Relaxed structures from a DFT study of interstitial H at the Sb core of the 90° Shockley partial in GaSb (F-43m)

They can include metastable forms and reference structures, such as a clean host or a free molecule. Learned potentials proposed many of the starting structures, and made any amorphous part.

The defect in the dipole's cell (Ga288HSb288, charge +1), relaxed in r2SCAN:
577
Lattice="21.2393 -21.3152 0.0118 23.7565 21.3152 -0.032 0 0 17.3492" pbc="T T T"
Sb 22.133 -18.208 0.01
Ga 24.608 -17.309 0.01
Sb 24.497 -14.653 0.007
Ga 19.507 -13.74 0.01
Ga 26.963 -13.721 0.001
Sb 11.882 -11.085 0.018
Sb 19.454 -11.08 0.007
Sb 26.924 -11.08 -0.001
Ga 21.965 -10.203 0.005
Sb 29.427 -7.569 -0.006
Sb 21.986 -7.544 0.006
Ga 24.493 -6.658 0.001
Ga 31.919 -6.711 0.015
Ga 9.303 -6.618 0.016
Ga 16.987 -6.643 -0.001
Sb 31.962 -4.059 0.015
Sb 9.214 -3.955 0.018
Sb 24.603 -3.997 0
Ga 4.15 -3.102 0.017
Ga 19.654 -3.107 0
Ga 27.112 -3.104 -0.009
Sb 20.006 -0.46 0.001
Ga 1.236 0.449 0.033
Sb 22.846 3.104 -0.003
Sb 15.516 3.232 -0.001
Ga 25.366 4.014 -0.006
Ga 17.992 4.055 0
Sb 33.091 6.63 0.018
Sb 18.065 6.687 0.004
Sb 25.493 6.669 -0.003
Ga 20.547 7.565 -0.003
Ga 28.012 7.553 -0.002
Sb 13.126 10.179 -0.018
Sb 20.573 10.212 0.002
Sb 28.059 10.215 -0.002
Ga 15.609 11.043 0.025
Ga 23.058 11.109 -0.008
Ga 30.575 11.102 0.011
Sb 23.023 13.764 -0.01
Sb 30.554 13.77 -0.004
Ga 18.054 14.573 -0.013
Ga 25.515 14.657 -0.012
Sb 25.412 17.313 -0.019
Ga 20.409 18.175 -0.016
Sb 3.777 -0.448 0.098
Ga 8.602 0.428 0.077
Sb 15.584 13.68 0.068
Ga 34.461 -3.268 0.194
Ga 14.948 0.673 0.34
Sb 34.984 -0.68 0.694
Ga 12.659 0.66 1.338
Sb 37.621 -0.65 1.927
Sb 13.228 -3.859 2.003
Sb 11.879 3.151 2.022
Sb 30.629 -11.102 2.144
Ga 13.175 -6.547 2.094
Ga 15.858 -3.045 2.142
Sb 31.018 -0.551 2.118
Ga 26.268 0.457 2.093
Ga 42.526 0.47 2.139
Ga 37.366 4.035 2.142
Ga 7.037 4.053 2.12
Ga 14.288 4.145 2.132
Ga 9.421 7.586 2.095
Ga 24.126 18.192 2.148
Sb 18.411 -18.192 2.177
Ga 20.901 -17.29 2.181
Sb 20.764 -14.639 2.176
Sb 28.195 -14.625 2.152
Ga 15.706 -13.757 2.178
Ga 23.258 -13.756 2.173
Sb 15.667 -11.079 2.17
Sb 23.205 -11.103 2.17
Ga 33.128 -10.292 2.159
Ga 10.62 -10.158 2.192
Ga 18.195 -10.194 2.18
Ga 25.694 -10.211 2.171
Sb 33.114 -7.666 2.166
Sb 25.708 -7.561 2.169
Sb 10.635 -7.462 2.18
Sb 18.217 -7.525 2.186
Ga 20.746 -6.654 2.178
Ga 28.201 -6.693 2.161
Sb 5.457 -3.967 2.195
Sb 20.864 -3.992 2.183
Sb 28.275 -4.04 2.163
Ga 38.005 -3.272 2.171
Ga 30.766 -3.205 2.186
Ga 23.389 -3.094 2.168
Ga 7.965 -3.021 2.23
Sb 16.411 -0.431 2.243
Sb 23.72 -0.445 2.151
Ga 18.901 0.447 2.202
Ga 5.088 0.456 2.249
Sb 4.602 3.099 2.168
Sb 19.144 3.102 2.172
Sb 26.621 3.105 2.152
H 35.62 3.146 2.234
Ga 21.638 4.002 2.169
Ga 29.183 3.976 2.16
Sb 29.284 6.647 2.162
Sb 21.759 6.657 2.166
Sb 36.908 6.65 2.153
Sb 14.353 6.754 2.168
Ga 31.824 7.513 2.206
Ga 16.846 7.559 2.174
Ga 24.255 7.565 2.166
Sb 16.855 10.191 2.188
Sb 24.301 10.223 2.165
Sb 31.865 10.206 2.179
Ga 19.329 11.086 2.17
Ga 26.804 11.118 2.164
Sb 19.291 13.733 2.17
Sb 26.787 13.78 2.16
Ga 21.765 14.633 2.161
Ga 29.294 14.685 2.167
Sb 21.658 17.285 2.151
Sb 23.784 20.852 2.158
Ga 35.588 -6.821 2.276
Sb 33.832 2.915 2.292
Sb 35.561 -4.187 2.38
Sb 7.678 -0.359 2.414
Ga 33.459 0.292 2.617
Sb 12.669 -0.381 3.869
Ga 12.08 -2.975 4.226
Sb 41.246 -0.468 4.245
Ga 38.676 0.434 4.202
Ga 10.676 4.104 4.22
Sb 10.659 6.732 4.249
Sb 24.489 -14.657 4.343
Sb 16.99 -14.64 4.346
Ga 19.504 -13.753 4.344
Ga 26.967 -13.77 4.336
Sb 19.457 -11.094 4.342
Sb 26.91 -11.126 4.335
Ga 29.391 -10.26 4.32
Ga 14.4 -10.152 4.332
Ga 21.966 -10.214 4.34
Sb 21.99 -7.556 4.339
Sb 29.379 -7.629 4.33
Sb 14.412 -7.46 4.303
Ga 31.879 -6.862 4.335
Ga 24.492 -6.66 4.337
Sb 31.872 -4.246 4.334
Sb 24.601 -4.004 4.333
Ga 19.619 -3.084 4.349
Ga 27.103 -3.115 4.331
Sb 27.361 -0.459 4.308
Ga 29.849 0.432 4.259
Ga 1.256 0.459 4.329
Sb 15.435 3.098 4.275
Sb 22.86 3.105 4.333
Sb 8.209 3.225 4.323
Ga 17.92 3.983 4.334
Ga 25.382 4.01 4.325
Ga 40.907 4.02 4.321
Sb 18.034 6.637 4.341
Sb 25.509 6.673 4.328
Ga 20.521 7.532 4.333
Ga 13.13 7.596 4.335
Ga 28.029 7.567 4.329
Sb 13.12 10.219 4.34
Sb 20.559 10.184 4.333
Sb 28.084 10.239 4.327
Ga 23.043 11.093 4.334
Ga 30.606 11.149 4.338
Sb 23.011 13.748 4.331
Sb 30.62 13.836 4.328
Ga 18.055 14.594 4.348
Ga 25.501 14.642 4.326
Sb 25.388 17.297 4.319
Ga 20.416 18.193 4.315
Sb 22.141 -18.204 4.351
Ga 24.617 -17.305 4.351
Sb 11.883 -11.098 4.354
Ga 16.961 -6.605 4.354
Ga 9.387 -6.497 4.358
Sb 39.221 -4.072 4.363
Sb 17.046 -3.934 4.363
Sb 9.414 -3.788 4.359
Ga 4.117 -3.117 4.351
Sb 3.762 -0.458 4.352
Sb 19.985 -0.439 4.423
Ga 15.153 0.427 4.391
Ga 22.533 0.454 4.36
Sb 30.384 3.057 4.371
Sb 38.385 3.088 4.373
Sb 33.086 6.613 4.41
Ga 35.63 7.52 4.361
Ga 15.62 11.028 4.366
Sb 15.605 13.656 4.407
Ga 34.285 -3.313 4.55
Ga 32.979 3.932 4.583
Ga 8.792 0.658 4.689
Sb 33.784 -0.726 5.09
Ga 11.074 0.648 5.693
Sb 31.134 -0.684 6.274
Sb 37.667 -0.504 6.432
Ga 42.504 0.454 6.425
Sb 11.821 3.137 6.369
Ga 9.433 7.569 6.439
Sb 18.39 -18.205 6.528
Ga 20.885 -17.303 6.521
Sb 20.752 -14.649 6.519
Sb 28.193 -14.616 6.52
Ga 23.248 -13.767 6.515
Ga 15.722 -13.731 6.514
Sb 15.681 -11.065 6.495
Sb 23.195 -11.112 6.513
Sb 30.633 -11.109 6.486
Ga 33.119 -10.259 6.521
Ga 10.621 -10.161 6.525
Ga 18.205 -10.192 6.508
Ga 25.685 -10.223 6.502
Sb 25.696 -7.575 6.507
Sb 33.11 -7.633 6.531
Sb 10.635 -7.468 6.522
Sb 18.233 -7.532 6.503
Ga 20.757 -6.657 6.506
Ga 28.189 -6.719 6.501
Ga 13.171 -6.55 6.494
Sb 28.244 -4.076 6.505
Sb 5.43 -4.003 6.51
Sb 20.875 -4 6.502
Sb 13.217 -3.86 6.482
Ga 30.732 -3.287 6.483
Ga 37.962 -3.174 6.509
Ga 23.4 -3.102 6.504
Ga 7.925 -3.049 6.507
Sb 23.741 -0.454 6.518
Ga 26.244 0.476 6.5
Sb 4.603 3.112 6.51
Sb 19.121 3.091 6.507
Sb 26.593 3.12 6.509
Ga 14.305 4.001 6.46
Ga 21.629 3.989 6.498
Ga 29.133 4.012 6.516
Ga 37.042 4.014 6.542
Ga 7.049 4.065 6.52
Sb 21.753 6.649 6.502
Sb 14.331 6.65 6.482
Sb 29.274 6.673 6.506
Sb 36.963 6.673 6.513
Ga 16.815 7.523 6.509
Ga 24.254 7.549 6.498
Sb 16.842 10.165 6.532
Sb 24.298 10.208 6.499
Sb 31.856 10.235 6.517
Ga 19.324 11.057 6.503
Ga 26.801 11.099 6.498
Sb 19.299 13.704 6.501
Sb 26.774 13.76 6.493
Ga 21.763 14.641 6.497
Ga 29.279 14.655 6.491
Sb 21.66 17.3 6.49
Ga 24.131 18.205 6.488
Sb 23.809 20.867 6.464
Ga 35.597 -6.814 6.583
Ga 15.811 -3.005 6.555
Sb 7.338 -0.435 6.613
Ga 4.859 0.451 6.558
Ga 18.672 0.451 6.582
Ga 31.808 7.558 6.551
Sb 35.569 -4.183 6.654
Sb 16.07 -0.346 6.738
Sb 34.529 3.061 6.655
Ga 35.239 0.484 6.944
Sb 11.073 -0.413 8.201
Sb 14.446 -7.512 8.639
Ga 11.712 -3.004 8.552
Sb 27.541 -0.459 8.598
Sb 41.387 -0.468 8.626
Ga 30.122 0.448 8.55
Ga 38.904 0.434 8.554
Sb 30.463 3.091 8.636
Ga 10.691 4.084 8.557
Sb 10.651 6.71 8.606
Ga 13.134 7.551 8.648
Sb 22.134 -18.208 8.692
Ga 24.608 -17.309 8.687
Sb 24.497 -14.653 8.683
Sb 16.983 -14.634 8.687
Ga 19.495 -13.746 8.688
Ga 26.963 -13.721 8.676
Sb 11.883 -11.088 8.696
Sb 19.45 -11.085 8.684
Sb 26.924 -11.08 8.674
Ga 14.409 -10.188 8.669
Ga 21.96 -10.205 8.681
Ga 29.416 -10.214 8.654
Sb 29.427 -7.569 8.67
Sb 21.986 -7.546 8.682
Ga 24.493 -6.658 8.678
Ga 31.918 -6.71 8.692
Ga 9.303 -6.618 8.692
Ga 16.986 -6.644 8.675
Sb 31.963 -4.059 8.692
Sb 39.208 -4.101 8.655
Sb 9.214 -3.955 8.693
Sb 17.104 -3.984 8.669
Sb 24.606 -3.997 8.678
Ga 4.15 -3.102 8.692
Ga 19.653 -3.107 8.676
Ga 27.115 -3.102 8.671
Sb 20.005 -0.46 8.677
Ga 1.234 0.448 8.711
Ga 22.515 0.458 8.661
Sb 8.274 3.105 8.657
Sb 22.843 3.104 8.674
Sb 38.356 3.064 8.681
Sb 15.515 3.232 8.672
Ga 25.362 4.015 8.678
Ga 40.855 4.024 8.665
Ga 17.991 4.056 8.674
Sb 33.095 6.612 8.699
Sb 18.064 6.688 8.679
Sb 25.493 6.67 8.673
Ga 35.625 7.535 8.676
Ga 20.547 7.566 8.671
Ga 28.014 7.553 8.678
Sb 13.127 10.178 8.658
Sb 20.572 10.212 8.676
Sb 28.059 10.215 8.673
Ga 15.61 11.04 8.701
Ga 23.057 11.11 8.667
Ga 30.574 11.104 8.689
Sb 15.585 13.677 8.744
Sb 23.023 13.765 8.665
Sb 30.554 13.771 8.671
Ga 18.054 14.572 8.66
Ga 25.514 14.658 8.663
Sb 25.411 17.314 8.657
Ga 20.403 18.181 8.659
Sb 3.775 -0.448 8.774
Ga 8.603 0.428 8.752
Ga 33.061 3.92 8.754
Ga 34.463 -3.269 8.864
Ga 14.947 0.673 9.015
Sb 34.982 -0.687 9.368
Ga 12.659 0.66 10.013
Sb 37.621 -0.656 10.593
Sb 13.228 -3.859 10.677
Sb 11.88 3.151 10.697
Sb 28.196 -14.625 10.827
Ga 23.255 -13.755 10.847
Sb 15.656 -11.102 10.845
Sb 23.206 -11.101 10.845
Sb 30.63 -11.103 10.818
Ga 33.129 -10.293 10.834
Ga 25.696 -10.205 10.846
Sb 33.115 -7.666 10.84
Sb 25.716 -7.554 10.844
Ga 28.21 -6.678 10.836
Ga 13.175 -6.546 10.768
Sb 28.3 -4.021 10.838
Ga 38.003 -3.272 10.843
Ga 23.389 -3.095 10.843
Ga 15.857 -3.045 10.816
Sb 31.098 -0.502 10.797
Sb 23.721 -0.445 10.826
Ga 26.27 0.46 10.769
Ga 42.514 0.472 10.814
Sb 4.606 3.099 10.843
Sb 19.14 3.102 10.846
Sb 26.628 3.106 10.826
Ga 36.932 3.867 10.838
Ga 21.632 4.004 10.843
Ga 29.197 3.971 10.834
Ga 7.041 4.053 10.794
Ga 14.288 4.145 10.807
Sb 29.29 6.645 10.836
Sb 36.889 6.574 10.829
Sb 21.758 6.658 10.841
Sb 14.353 6.754 10.843
Ga 9.422 7.586 10.77
Ga 16.846 7.559 10.85
Ga 24.254 7.566 10.841
Sb 24.3 10.224 10.84
Ga 19.329 11.087 10.845
Ga 26.804 11.12 10.839
Sb 19.29 13.734 10.845
Sb 26.786 13.781 10.835
Ga 21.763 14.635 10.835
Ga 29.293 14.686 10.841
Sb 21.653 17.288 10.825
Ga 24.122 18.194 10.823
Sb 23.775 20.852 10.834
Sb 18.394 -18.191 10.852
Ga 20.887 -17.291 10.856
Sb 20.761 -14.64 10.851
Ga 15.663 -13.788 10.853
Ga 10.62 -10.155 10.867
Ga 18.182 -10.205 10.855
Sb 10.635 -7.46 10.854
Sb 18.214 -7.533 10.861
Ga 20.742 -6.658 10.852
Sb 5.457 -3.966 10.87
Sb 20.863 -3.995 10.858
Ga 30.793 -3.161 10.862
Ga 7.965 -3.021 10.905
Sb 16.41 -0.431 10.918
Ga 18.899 0.447 10.877
Ga 5.089 0.455 10.924
Ga 31.831 7.513 10.879
Sb 16.855 10.191 10.865
Sb 31.866 10.206 10.853
Ga 35.588 -6.82 10.951
Sb 34.285 3.01 10.965
Sb 35.56 -4.187 11.052
Sb 7.679 -0.359 11.089
Ga 33.542 0.444 11.281
Sb 12.669 -0.381 12.544
Ga 12.08 -2.974 12.9
Sb 41.228 -0.465 12.92
Ga 29.863 0.446 12.914
Ga 38.654 0.451 12.876
Ga 10.677 4.104 12.895
Sb 10.659 6.732 12.924
Sb 22.144 -18.204 13.017
Ga 24.619 -17.304 13.022
Sb 24.49 -14.656 13.016
Sb 16.98 -14.647 13.013
Ga 19.494 -13.758 13.016
Ga 26.968 -13.768 13.01
Sb 11.883 -11.099 13.026
Sb 19.453 -11.098 13.015
Sb 26.911 -11.123 13.009
Ga 29.393 -10.257 12.993
Ga 14.397 -10.153 13.001
Ga 21.963 -10.215 13.013
Sb 21.991 -7.557 13.013
Sb 29.382 -7.624 13.004
Sb 14.412 -7.461 12.976
Ga 31.881 -6.855 13.008
Ga 24.493 -6.659 13.01
Ga 16.96 -6.605 13.026
Ga 9.387 -6.495 13.031
Sb 31.88 -4.238 13.005
Sb 39.217 -4.071 13.037
Sb 24.606 -4.003 13.006
Sb 17.045 -3.934 13.037
Sb 9.414 -3.787 13.034
Ga 4.116 -3.117 13.025
Ga 19.618 -3.085 13.022
Ga 27.109 -3.11 13.002
Sb 3.761 -0.459 13.025
Sb 27.377 -0.455 12.977
Ga 1.254 0.458 13
Ga 22.531 0.455 13.032
Sb 15.435 3.098 12.951
Sb 22.856 3.105 13.005
Sb 30.425 3.063 13.029
Sb 38.324 3.097 12.986
Sb 8.211 3.225 12.998
Ga 17.919 3.983 13.01
Ga 25.377 4.011 12.991
Ga 40.851 4.01 12.978
Sb 18.034 6.637 13.016
Sb 25.509 6.673 13.001
Ga 20.52 7.533 13.008
Ga 35.626 7.519 13.001
Ga 13.13 7.596 13.01
Ga 28.03 7.568 12.998
Sb 13.12 10.218 13.015
Sb 20.558 10.185 13.008
Sb 28.084 10.24 13
Ga 15.619 11.03 13.042
Ga 23.042 11.093 13.009
Ga 30.605 11.152 13.008
Sb 23.011 13.749 13.004
Sb 30.62 13.838 13.002
Ga 18.053 14.595 13.023
Ga 25.5 14.642 13
Sb 25.387 17.297 12.992
Ga 20.41 18.198 12.989
Sb 19.984 -0.439 13.097
Ga 15.153 0.427 13.066
Ga 33.044 3.909 13.129
Sb 33.09 6.602 13.077
Sb 15.603 13.658 13.083
Ga 34.289 -3.295 13.217
Ga 8.793 0.658 13.364
Sb 33.795 -0.699 13.736
Ga 11.074 0.648 14.368
Sb 31.144 -0.677 14.93
Sb 11.821 3.137 15.044
Sb 37.664 -0.503 15.112
Ga 42.502 0.452 15.09
Ga 14.305 4.001 15.136
Ga 29.13 4.012 15.147
Ga 9.433 7.57 15.113
Sb 23.808 20.867 15.137
Sb 18.395 -18.205 15.167
Ga 20.889 -17.303 15.183
Sb 20.753 -14.648 15.188
Sb 28.194 -14.616 15.194
Ga 23.249 -13.766 15.187
Ga 15.721 -13.731 15.179
Sb 15.681 -11.064 15.166
Sb 23.197 -11.111 15.185
Sb 30.634 -11.108 15.159
Ga 33.12 -10.258 15.195
Ga 10.621 -10.16 15.193
Ga 18.205 -10.191 15.181
Ga 25.686 -10.222 15.175
Sb 25.698 -7.573 15.18
Sb 33.11 -7.631 15.204
Sb 10.634 -7.467 15.196
Sb 18.233 -7.531 15.176
Ga 20.757 -6.656 15.179
Ga 28.191 -6.716 15.175
Ga 13.171 -6.55 15.166
Sb 28.249 -4.072 15.177
Sb 5.43 -4.003 15.184
Sb 20.875 -4 15.175
Sb 13.217 -3.86 15.156
Ga 30.738 -3.279 15.153
Ga 37.961 -3.173 15.186
Ga 23.4 -3.102 15.175
Ga 7.925 -3.049 15.181
Ga 15.811 -3.005 15.229
Sb 23.742 -0.454 15.188
Ga 4.86 0.451 15.231
Ga 26.246 0.476 15.162
Sb 4.603 3.112 15.183
Sb 19.121 3.091 15.182
Sb 26.592 3.121 15.17
Ga 21.629 3.989 15.172
Ga 37.04 4.013 15.178
Ga 7.049 4.065 15.194
Sb 21.753 6.649 15.176
Sb 14.331 6.65 15.158
Sb 29.272 6.674 15.177
Sb 36.963 6.673 15.163
Ga 16.815 7.523 15.185
Ga 24.254 7.548 15.17
Ga 31.806 7.56 15.204
Sb 16.842 10.165 15.207
Sb 24.298 10.208 15.173
Sb 31.856 10.236 15.186
Ga 19.324 11.058 15.178
Ga 26.801 11.099 15.17
Sb 19.299 13.704 15.176
Sb 26.774 13.76 15.167
Ga 21.763 14.641 15.171
Ga 29.279 14.654 15.165
Sb 21.659 17.299 15.161
Ga 24.131 18.205 15.161
Ga 35.595 -6.806 15.257
Sb 35.564 -4.173 15.327
Sb 7.338 -0.435 15.287
Ga 18.672 0.451 15.256
Sb 34.528 3.057 15.291
Sb 16.07 -0.346 15.413
Ga 35.232 0.484 15.613
Sb 11.073 -0.413 16.876
Ga 11.712 -3.004 17.227
Ga 30.115 0.438 17.202
Ga 38.919 0.407 17.234
Ga 10.69 4.084 17.232
Ga 14.411 -10.186 17.337
Ga 29.416 -10.214 17.327
Sb 14.447 -7.511 17.312
Sb 39.209 -4.099 17.331
Sb 17.104 -3.983 17.343
Sb 27.532 -0.46 17.266
Sb 41.403 -0.473 17.301
Ga 22.517 0.457 17.332
Sb 8.273 3.105 17.332
Sb 30.416 3.088 17.291
Sb 38.431 3.056 17.279
Ga 32.989 3.951 17.299
Ga 40.922 4.036 17.319
Sb 10.651 6.71 17.281
Ga 35.629 7.538 17.314
Ga 13.134 7.551 17.322
Sb 16.994 -14.625 17.352
